Q: What does BLYP give for MoCo3Al2 in P4/mmm?
A: The electronic density of states near the Fermi level (within about 0.2 eV) is 0.487 states/eV per atom.

Task: estimate the r²SCAN result for a CaZn(11-20) slab in R-3m (film thickness 10.9 Å).
Answer: electronic density of states near the Fermi level (within about 0.2 eV) 0.912 states/eV per atom